Computed values

compound, case, functional, remark, interaction energy at a separation of 0.8 Å [eV], interaction energy at a separation of 0.9 Å [eV]
an isolated pair of neutral Cu and Ta atoms, "lowest electronic state found, relative to the separate atoms", scalar-relativistic LDA, not checked against measurements, 404.8, 235.7